- hydroxyl-covered monoclinic HfO2(-111) with OH densities of 2.3 nm⁻² (terminal) and 2.3 nm⁻² (bridging), surface Hf atom (bonded to 6 O, and to N of the adsorbate; 1.8 Å below the adsorbate-free surface's top heavy atom; one of 2 alike) beside the adsorbed product of the step O-Hf(NMe2)3* + O → O-Hf(NMe2)2(NMeCH2)* + OH (earlier: Hf(NMe2)4 binds at O-H and loses NMe2 as HNMe2), adsorbed at an areal density of 0.76/nm²: r2SCAN+rVV10 (remark: the product may have lower forms) min. Hf-O bond distance 2.06 Å, longest Hf-O bond distance 2.27 Å, Hf–N bond length to the adsorbate 2.39 Å